PBE run on monoclinic PtPdSi₂ (P2₁/m, #11) finished: N(E) within ~0.2 eV of EF = 0.251 states/eV per atom
PBEsol run on orthorhombic NiFe₅ (Cmmm, #65), +0.5% [100] uniaxial strain finished: V/N = 10.8 Å³/atom
PBEsol run on cubic ZnSc₃ (Pm-3m, #221) finished: theoretical density = 4.081 g/cm3, avg. NN distance rNN = 3.065 Å, lattice parameter a = 4.335 Å, Sc-site bond length averaged over the 12 nearest neighbours = 3.065 Å
PBE run on hexagonal PbCaP (P-6m2, #187) finished: V/N = 27.4 Å³/atom
optB88-vdW run on GaSb (F-43m), on the lattice of InSb finished: bulk modulus K = 17 GPa; vs experimental value: unstrained GaSb (phase not stated): bulk modulus = 56.4 GPa (298 K, cubic, from single-crystal elastic constants)
PET-MAD-S 1.6+D3(BJ) (machine-learned potential) run on orthorhombic ordered Zr₀.₅Ti₀.₅O₂ (Cmmm, #65), +0.75% [001] uniaxial strain finished: lowest optical phonon frequency at Γ (imaginary shown as negative) = -204.1 cm-1
MACE-MPA-0 (machine-learned potential) run on tetragonal Zr₂TaBa₃O₉ (P4/mmm, #123) finished: elastic modulus C44 = 72.38 GPa
LDA run on MnTe, sheet finished: work function = 4.34 eV